DFT results

Mg(BF₄)F [C2/c] by DFT-r2SCAN -> elongation of the Wulff shape 2.14, ECS flatness 1.15, surface area fraction of the dominant form on the equilibrium crystal shape 64 %, average surface energy γ_avg of the Wulff particle 0.36 J m-2, E_form (5 nm NP) -3.353 eV per atom, Wulff shape sphericity Ψ 0.81
Ba₃Nb₂O₇ [I4/mmm] by DFT-r2SCAN -> elongation of the Wulff shape 1, ECS flatness 2.037, surface area fraction of the dominant form on the equilibrium crystal shape 50 %, average surface energy γ_avg of the Wulff particle 0.84 J m-2, E_form (5 nm NP) -2.953 eV per atom, Wulff shape sphericity Ψ 0.83
NiIrCl₆ [P3̄1c] by r2SCAN+rVV10 -> elongation of the Wulff shape 1, ECS flatness 2.86, surface area fraction of the dominant form on the equilibrium crystal shape 52 %, average surface energy γ_avg of the Wulff particle 0.26 J m-2, E_form (5 nm NP) -0.807 eV per atom, Wulff shape sphericity Ψ 0.79
rock-salt GaTe [Fm3̄m] by r2SCAN+rVV10 (remark: with most of the surface rearranged) -> elongation of the Wulff shape 1, ECS flatness 1, surface area fraction of the dominant form on the equilibrium crystal shape 52 %, average surface energy γ_avg of the Wulff particle 0.399 J m-2, E_form (5 nm NP) -0.152 eV per atom, Wulff shape sphericity Ψ 0.94